First-principles data

amorphous InGaZnO4, Ga atom (bonded to 5 O; 2.52 Å from the defect) at interstitial H (charge +1; as a hydroxyl; nearest metals Zn at 2.5 Å, Ga at 2.5 Å, In at 2.6 Å, In at 3.4 Å and In at 3.4 Å)
functional: DFT (r2SCAN)
remark: such values missed their lab check; a learned potential made the glass
quadrupole coupling C_Q of ⁷¹Ga: -6.3 MHz
field-gradient asymmetry η: 0.51

amorphous indium gallium zinc oxide with an atomic ratio of In:Ga:Zn = 1:3:2, Ga atom (bonded to 5 O; 2.55 Å from the defect) at interstitial H (charge -1; as a hydroxyl; nearest metals Zn at 2.4 Å, Zn at 2.5 Å, Ga at 2.5 Å, Zn at 2.8 Å and In at 3.1 Å)
functional: DFT (r2SCAN)
remark: such values missed their lab check; a learned potential made the glass; metals trap two of the electrons, and in HSE06 such forms are almost never as stable as charge +1; includes a lasting rearrangement of the glass
quadrupole coupling C_Q of ⁷¹Ga: 14.1 MHz
field-gradient asymmetry η: 0.81

Ga$_2$O$_3$ in the amorphous state, Ga atom (bonded to 5 O; 3.24 Å from the defect) at interstitial H (charge -1; as H on metal; nearest metals Ga at 1.6 Å, Ga at 1.7 Å, Ga at 2.5 Å, Ga at 2.6 Å and Ga at 3.2 Å)
functional: DFT (r2SCAN)
remark: such values missed their lab check; a learned potential made the glass; usually not the lowest form at this charge
quadrupole coupling C_Q of ⁷¹Ga: -9.6 MHz
field-gradient asymmetry η: 0.86

amorphous In-Ga-Zn oxide (In:Ga:Zn = 1:3:6), Ga atom (bonded to 4 O at 1.83 to 1.89 Å), defect-free, quenched sample 3
functional: LAK on r2SCAN geometries
remark: such values missed their lab check; a learned potential made the glass
quadrupole coupling C_Q of ⁷¹Ga: 15.9 MHz